Simulation summary

DFT-HSE06 predicts that the (10-10) facet of Al1 La3 Mg1 S7 [P63] (half a plane of Mg termination above S, from the bulk band edges) has a conduction band minimum below the vacuum level of 2.07 eV.

DFT-r2SCAN predicts that the (0001) facet of Ca2 O8 Pt3 [R-3m] (Ca termination above 3 O, from the bulk band edges) has a conduction band minimum below the vacuum level of 1.69 eV.

DFT-HSE06 gives the (110) facet of In2 S1 Te2 [Imm2] (Te termination above In, from the bulk band edges) a conduction band minimum below the vacuum level of 4.40 eV.

DFT-r2SCAN predicts that the (011) facet of Ag1 Dy1 Se2 [P212121] (Ag termination above Se, from the bulk band edges) (remark: 4f levels left out) has a conduction band minimum below the vacuum level of 3.92 eV.

DFT-r2SCAN gives the (0001) facet of Al2 Ba1 O4 [P6322] (BaO termination above Al, from the bulk band edges) a conduction band minimum below the vacuum level of 0.83 eV.

r2SCAN+rVV10 predicts that the (0001) facet of Bi2 Ca1 Mg2 [P-3m1] (Mg termination above Bi, from the bulk band edges) has a conduction band minimum below the vacuum level of 2.63 eV.

r2SCAN+rVV10 gives the (010) facet of Cd4 S1 Te3 [Pmn21] (Cd termination above Te, from the bulk band edges) a conduction band minimum below the vacuum level of 4.45 eV.

r2SCAN+rVV10 predicts that the (001) facet of C9H4FeN2O4 [P21/c] (H (out of CH2) termination above N (out of CN), C (out of CH), H (out of CH), C (out of CN), N, CH (out of CH2) and C, from the bulk band edges) has a conduction band minimum below the vacuum level of 3.85 eV.

DFT-r2SCAN predicts that the (01-12) facet of Ca4 O6 Ru1 [R-3c] (half a plane of Ca termination above O, from the bulk band edges) (remark: The ionisation energy lies outside the usual range, so it may be wrong) has a conduction band minimum below the vacuum level of 0.70 eV.

r2SCAN+rVV10 gives the (010) facet of C10H18Cu2N4O10 [P-1] (half a plane of H termination above O, 2 H, half a plane of H and NO, from the bulk band edges) a conduction band minimum below the vacuum level of 3.12 eV.

DFT-r2SCAN predicts that the (0001) facet of Ca1 Cd2 P2 [P-3m1] (Cd termination above P, from the bulk band edges) has a conduction band minimum below the vacuum level of 2.79 eV.

DFT-HSE06 gives the (10-1) facet of Ba5 O6 Sr1 [C2/m] (Ba5 O6 Sr1 termination above Ba5 O6 Sr1, from the bulk band edges) a conduction band minimum below the vacuum level of 0.53 eV.

DFT-r2SCAN predicts that the (001) surface of GdVO4 [I41/a] (ending in 2 O over GdV, from the bulk band edges) has a conduction band minimum below the vacuum level of 4.24 eV.

DFT-HSE06 gives the (1-10) facet of Ni1 O9 Se3 Sr2 [P-1] (O termination above SeO, from the bulk band edges) a conduction band minimum below the vacuum level of 2.14 eV.

DFT-HSE06 predicts that the (100) surface of BiInS3 [P21/m] (ending in S over InS, from the bulk band edges) has a conduction band minimum below the vacuum level of 4.53 eV.

DFT-HSE06 gives the (210) facet of cubic RbNiF3 (0.5 F (out of NiF2) termination above RbF0.5 (out of RbF) and NiF2, from the bulk band edges) a conduction band minimum below the vacuum level of 1.45 eV.

DFT-r2SCAN predicts that the (001) facet of Al10 B12 Ba8 O41 [P-1] (2 Ba termination above O6B, from the bulk band edges) has a conduction band minimum below the vacuum level of -0.40 eV.

DFT-HSE06 predicts that the (11-1) facet of Ge1 K4 P4 S12 [C2/c] (S termination above half a plane of K, S, S and K, from the bulk band edges) has a conduction band minimum below the vacuum level of 2.71 eV.

DFT-HSE06 gives the (100) facet of La4 N2 Se3 [C2/c] (half a plane of Se termination above Se and La, from the bulk band edges) a conduction band minimum below the vacuum level of 3.64 eV.

DFT-HSE06 predicts that the (110) facet of O4 Rh1 V1 [Cmcm] (V termination above O, from the bulk band edges) has a conduction band minimum below the vacuum level of 7.03 eV.

DFT-HSE06 predicts that the (103) surface of SrGeOSe2 [P212121] (ending in SrO (out of SrO2Se) over Se, Se, OSe (out of SrO2Se) and GeSe, from the bulk band edges) has a conduction band minimum below the vacuum level of 3.05 eV.

DFT-HSE06 predicts that the (010) facet of Co1 Dy2 O14 S2 Te2 [P-1] (O termination above O and OTe, from the bulk band edges) (remark: 4f levels left out) has a conduction band minimum below the vacuum level of 2.76 eV.

DFT-r2SCAN predicts that the (001) surface of Cu2CdSiSe4 [I-42m] (ending in half a plane of Cu over 2 Se, from the bulk band edges) has a conduction band minimum below the vacuum level of 4.07 eV.

r2SCAN+rVV10 predicts that the (001) surface of AgMg2InSe4 [Cm] (ending in Ag over Se, from the bulk band edges) has a conduction band minimum below the vacuum level of 4.15 eV.